Calculated properties

Q: What does r2SCAN with HSE06's shift give for amorphous Si0.63Ca0.37O1.05N0.39 (remark: a learned potential made the glass)?
A: The calculated Tauc gap is 5.37 eV and the index of refraction (n) for 633 nm light is 1.747.

Task: estimate the r2SCAN+rVV10 result for amorphous Hf0.95Si0.05O0.8N0.8 (remark: a learned potential made the glass).
Answer: material density 9.964 g/cc, Young modulus 174 GPa, average coordination number of the cations 5.94, average distance between bonded atoms 2.128 Å and E_form -2.66 eV atom⁻¹